Simulation summary

According to r2SCANh, AgInGeS4 [I-4] has a magnetic moment of 0.00 μB/atom.
According to r2SCAN meta-GGA, CoSr2O3Cl [P4/nmm] has a magnetic moment of 0.00 μB/atom.
According to HSE06 hybrid DFT, Ag2NaPO4 [I-42m] has a magnetic moment of 0.00 μB/atom.
According to r2SCAN meta-GGA, Be5MgP4 [P2_1/c] has a magnetic moment of 0.00 μB/atom.
At the r2SCAN+rVV10 level, CdPbTe2 [P2_12_12_1] shows a magnetic moment of 0.00 μB/atom.
At the r2SCAN+rVV10 level, MgCuO2 [P4/mmm] shows a magnetic moment of 0.00 μB/atom.
At the r2SCAN meta-GGA level, BeCdHgP3N7 [R3m] shows a magnetic moment of 0.00 μB/atom.
At the r2SCAN+rVV10 level, YLaI3 [C2/m] shows a magnetic moment of 0.00 μB/atom.
According to r2SCAN meta-GGA, BiRbClF6 [P-1] has a magnetic moment of 0.00 μB/atom.
At the r2SCAN meta-GGA level, MoVInO7 [R3] shows a magnetic moment of 0.00 μB/atom.
At the DFT (PBE) level, D019 Fe3Ga [P63/mmc] shows a magnetic moment of 1.66 μB/atom.
At the r2SCAN meta-GGA level, Y4AsP2 [R-3m] shows a magnetic moment of 0.00 μB/atom.
At the r2SCANh level, CuAcSrH6 [P3m1] shows a magnetic moment of 0.00 μB/atom.
According to r2SCAN meta-GGA, CoReSi [Ama2] has a magnetic moment of 0.14 μB/atom.
According to r2SCAN+rVV10, chromium diphosphide (CrP2) [C2/m] has a magnetic moment of 0.00 μB/atom.
According to r2SCAN meta-GGA, ZnGd2Sb4 [I-4m2] has a magnetic moment of 0.00 μB/atom.
According to r2SCAN meta-GGA, Sn2Pt2ZrTh [R3m] has a magnetic moment of 0.00 μB/atom.
According to r2SCAN meta-GGA, MgK2C4 [Pn-3m] has a magnetic moment of 0.00 μB/atom.
According to r2SCAN+U, K2Co2O5 [R32] has a magnetic moment of 0.00 μB/atom.
At the r2SCAN+U+rVV10 level, CdI2-type TiCl2 [P-3m1] shows a magnetic moment of 0.00 μB/atom.
According to r2SCAN meta-GGA, Pd(BF4)F [P4/n] has a magnetic moment of 0.00 μB/atom.
According to r2SCAN meta-GGA, Cu3LiO3 [P4/nmm] has a magnetic moment of 0.00 μB/atom.
When BiFeO3 (perovskite) is measured, the saturation moment per atom is 0.01 μB (in a saturating field, 5 K, weak ferromagnetism of canted antiferromagnet, epitaxial film, SQUID magnetometry). According to r2SCAN+U, BiFeO3 [Pcca] has a magnetic moment of 0.00 μB/atom.
At the r2SCAN meta-GGA level, SnPt2Si [Pmmn] shows a magnetic moment of 0.00 μB/atom.
At the r2SCAN+rVV10 level, Cs2FeNiH6 [Fm-3m] shows a magnetic moment of 0.00 μB/atom.
According to r2SCAN meta-GGA, lead manganite (PbMnO3) [Pnma] has a magnetic moment of 0.00 μB/atom.
At the r2SCAN+U level, Mo2NiO7 [R-3] (remark: the magnetic order is undecided) shows a magnetic moment of 0.20 μB/atom.
According to HSEsol, SrLi2As2 [I4/mmm] has a magnetic moment of 0.00 μB/atom.
At the r2SCAN meta-GGA level, AuCu3-type Sn3Gd shows a magnetic moment of 0.00 μB/atom.
At the r2SCAN meta-GGA level, CuLu3O5 [R3m] shows a magnetic moment of 0.00 μB/atom.
At the r2SCAN meta-GGA level, Al4Ni2La13 [Immm] shows a magnetic moment of 0.00 μB/atom.
According to r2SCAN meta-GGA, Mo3CrN4 [Pm] has a magnetic moment of 0.00 μB/atom.